DFT results

formula; space group; theory; remark; theoretical fundamental gap including spin–orbit effects [eV]
N6Ta3Zr; P21/m; r2SCAN; -; 0.00
Au2IrLa3; C2/m; r2SCAN; -; 0.00
Hf3TiZn2; P4/mmm; r2SCAN; -; 0.00
Sr3Rh7Sn2; R-3m; r2SCAN; -; 0.00
ordered Rb0.375K0.5Na0.125Cl; R-3m; HSE06; -; 6.29
AsLa6Se3Sn2; C2/m; r²SCAN+rVV10; -; 0.00
Ni6Rh5Pt; Immm; r2SCAN; -; 0.00
S8Tl4TmY3; R-3m; HSE06; 4f levels left out; 1.84
Na8PaO6; R-3; r²SCAN+rVV10; -; 0.00
Ni5SSn; P4/mmm; r2SCAN; -; 0.00
La2Pd5Sn2; P4/mmm; r2SCAN; -; 0.00
Cu5PtZn4; C2/m; r2SCAN; -; 0.00
Fe2TaV; P4/mmm; r2SCAN; -; 0.00
Ca3In4Sn; Cmcm; r2SCAN; -; 0.00
IrPdS4V; Imma; r2SCAN; -; 0.00
CaPtRhSi2; I-4m2; r2SCAN; -; 0.00
HfN2Ta; Pbcm; HSE06; -; 0.00
Ag4AuZn4; I4/mmm; r2SCAN; -; 0.00
Pt4GaSb; P4/mmm; HSE06; -; 0.00
B4InIr4; P42/n; r2SCAN; -; 0.00
Mg2ScSn3; Cmmm; r2SCAN; -; 0.00
Ba2PtRh; Amm2; r2SCAN; -; 0.00
BaNi5Sn2; Immm; r2SCAN; -; 0.00
Ba8P3NBr4; R-3m; HSE06; -; 1.74
Y4AuBiSe2; P2/m; r²SCAN+rVV10; -; 0.00
ordered CoSb0.5P0.5; Pmmn; r2SCAN; -; 0.00
CoInPtZr; F-43m; r2SCAN; -; 0.00
ordered Ba0.5Sr2.5Au2; C2/m; r2SCAN; -; 0.00
CuMg2Pt; P4/mmm; r2SCAN; -; 0.00
O12Sb4V; P1; HSE06; -; 2.83
InSb3Zr2; P-4m2; HSE06; -; 0.00
AgHf2Mn; P4/mmm; r2SCAN; -; 0.00